DFT results

According to r²SCAN+rVV10, monoclinic RbAg3TeSe (C2/m) has a closest Ag–Se contact distance of 2.59 Å, a closest Ag–Te contact distance of 2.75 Å and a closest Rb–Se contact distance of 3.49 Å.

At the r²SCAN level, MgRh2As (P4/mmm) shows a closest Mg–Rh contact distance of 2.66 Å and a closest Rh–As contact distance of 2.66 Å.

According to r²SCAN+U, monoclinic RbTl2NpBr6 (P21/c) has a closest Np–Br contact distance of 2.90 Å, a closest Tl–Br contact distance of 3.28 Å and a closest Rb–Br contact distance of 3.34 Å.

According to r²SCAN+U, BaCaCo2Fe2O7 (P1) has a closest Fe–O contact distance of 1.83 Å, a closest Co–O contact distance of 1.92 Å, a closest Ca–O contact distance of 2.26 Å and a closest Ba–O contact distance of 2.74 Å.

According to r²SCAN, hexagonal Ca3AgIn3Sn2 (P-62m) has a closest Ag–In contact distance of 2.95 Å, a closest In–Sn contact distance of 2.99 Å and a closest Ca–Ag contact distance of 3.17 Å.

According to r²SCAN+rVV10, rhombohedral Pt2SbTe (R3m) has a closest Pt–Sb contact distance of 2.59 Å and a closest Pt–Te contact distance of 2.61 Å.

At the r²SCAN level, monoclinic Cu2InSeS2 (Cc) shows a closest Cu–S contact distance of 2.26 Å, a closest Cu–Se contact distance of 2.39 Å and a closest In–S contact distance of 2.48 Å.

According to r²SCAN+rVV10, monoclinic NaTlGaI3 (P21/m) has a shortest Ga–Ga distance of 2.76 Å, a closest Ga–I contact distance of 2.78 Å, a closest Na–I contact distance of 3.10 Å and a closest Tl–I contact distance of 3.38 Å.

At the r²SCAN+rVV10 level, triclinic C12H12CdN4O5S (P-1) shows a closest C–S contact distance of 1.72 Å and a closest Cd–N contact distance of 2.27 Å.

At the r²SCAN level, TbAgAs2 (Pnma) shows a shortest As–As distance of 2.58 Å, a closest Ag–As contact distance of 2.77 Å and a closest Tb–As contact distance of 2.95 Å.

According to r²SCAN, tetragonal YRuRh2B (P4/mmm) has a closest Rh–B contact distance of 2.08 Å, a closest Ru–B contact distance of 2.10 Å and a closest Y–Ru contact distance of 2.94 Å.

According to r²SCAN+rVV10, Cs2EuI4 (I4/mmm) has a closest Eu–I contact distance of 3.12 Å and a closest Cs–I contact distance of 3.74 Å.

At the r²SCAN+U level, orthorhombic CsCuCrF6 (Imma) shows a closest Cu–F contact distance of 1.89 Å, a closest Cr–F contact distance of 1.90 Å and a closest Cs–F contact distance of 3.08 Å.

At the r²SCAN level, tetragonal SrCu4Zn9 (I4/mcm) shows a closest Cu–Zn contact distance of 2.48 Å, a shortest Zn–Zn distance of 2.53 Å and a closest Sr–Zn contact distance of 3.43 Å.

According to r²SCAN+rVV10, orthorhombic C4H5NO2S2 (P212121) has a closest H–O contact distance of 0.99 Å, a closest H–N contact distance of 1.02 Å, a closest C–H contact distance of 1.09 Å, a closest C–O contact distance of 1.21 Å, a closest C–N contact distance of 1.33 Å and a closest C–S contact distance of 1.67 Å.

At the r²SCAN level, orthorhombic SrAg2ZnSn (Imm2) shows a closest Ag–Zn contact distance of 2.56 Å, a closest Zn–Sn contact distance of 2.70 Å and a closest Sr–Ag contact distance of 3.45 Å.